Calculated properties

GGA-PBE run on VReSe2S2, two-dimensional (2D) nanosheet, +1% uniaxial strain in its plane, at right angles to a shortest lattice vector (remark: doubtful) finished: E_vac − E_CBM = 4.33 eV
PET-OMat-S (machine-learned potential) run on intermetallic CoCu3 in Pmmm finished: average volume per atom = 11.6 Å³ per atom
GGA-PBEsol run on thorium hafnium oxide (ThHf2O6) in P-31m finished: Debye temperature (elastic) = 387.9 K
GGA-PBEsol run on BiSbTe4 in P-6m2 finished: ΔEf = 0.05 eV/atom